Simulation summary

Cu2HgSnTe4 (I-42m), +2.4% uniaxial strain along [001] by GGA-PBEsol → calculated bandgap energy 0.00 eV
PbLi4P2 (Cmmm) by HSE06+D3(BJ) → calculated bandgap energy 0.00 eV